| compound | method | remark | result |
|---|---|---|---|
| amorphous 64.4HfO2-13Nb2O5-22.6TiO2 (mol%) | r²SCAN+rVV10 | a learned potential made the glass | gravimetric density 7.161 g/cm3; elastic modulus 125 GPa; mean cation coordination number 6.15; mean bond length 2.050 Å; formation energy E_f -3.42 eV per atom |
| amorphous 46.2ZrO2-18.3Al2O3-35.5HfO2 (mol%) | r²SCAN+rVV10 | a learned potential made the glass | gravimetric density 6.194 g/cm3; elastic modulus 145 GPa; mean cation coordination number 5.84; mean bond length 2.043 Å; formation energy E_f -3.55 eV per atom |
| Ti47Zr27Al26 metallic glass | r²SCAN | a learned potential made the glass | gravimetric density 4.850 g/cm3; mean coordination 12.2; mean bond length 2.966 Å; formation energy E_f -0.117 eV per atom |
| a-Ge30As27Sb9Te34 | r²SCAN+rVV10 | a learned potential made the glass | gravimetric density 5.377 g/cm3; elastic modulus 29.1 GPa; mean coordination 3.00; mean bond length 2.621 Å; formation energy E_f 0.0727 eV per atom |
| amorphous Ta75Ti15Ba10 oxide | r²SCAN+rVV10 | a learned potential made the glass | gravimetric density 6.947 g/cm3; elastic modulus 88.4 GPa; mean cation coordination number 5.96; mean bond length 2.079 Å; formation energy E_f -3.12 eV per atom |
| a-ZrO0.898N0.735 | r²SCAN+rVV10 | a learned potential made the glass | gravimetric density 5.644 g/cm3; elastic modulus 155 GPa; mean cation coordination number 6.05; mean bond length 2.164 Å; formation energy E_f -2.71 eV per atom |
| amorphous Si80Y20 oxynitride with 45% N | r²SCAN+rVV10 | a learned potential made the glass | gravimetric density 3.338 g/cm3; elastic modulus 132 GPa; mean cation coordination number 4.42; mean bond length 1.878 Å; formation energy E_f -2.21 eV per atom |
| amorphous 54SiO2-39BaO-7MgO (mol%) | r²SCAN+rVV10 | a learned potential made the glass | gravimetric density 3.960 g/cm3; elastic modulus 56.9 GPa; mean cation coordination number 5.47; mean bond length 2.303 Å; formation energy E_f -3.16 eV per atom |
| amorphous 85.1HfO2-14.9Al2O3 (mol%) | r²SCAN+rVV10 | a learned potential made the glass | gravimetric density 8.257 g/cm3; elastic modulus 152 GPa; mean cation coordination number 6.03; mean bond length 2.053 Å; formation energy E_f -3.60 eV per atom |
| amorphous 50.7HfO2-20.4Nb2O5-20.4Y2O3-8.5SiO2 (mol%) | r²SCAN+rVV10 | a learned potential made the glass | gravimetric density 6.516 g/cm3; elastic modulus 121 GPa; mean cation coordination number 6.29; mean bond length 2.126 Å; formation energy E_f -3.47 eV per atom |
| amorphous Ge28Sb17Se55 | r²SCAN+rVV10 | a learned potential made the glass | gravimetric density 4.881 g/cm3; elastic modulus 22.9 GPa; mean coordination 2.75; mean bond length 2.530 Å; formation energy E_f -0.151 eV per atom |
| amorphous Si72Zn28 oxide | r²SCAN+rVV10 | a learned potential made the glass | gravimetric density 2.830 g/cm3; elastic modulus 65.2 GPa; mean cation coordination number 3.99; mean bond length 1.719 Å; formation energy E_f -2.65 eV per atom |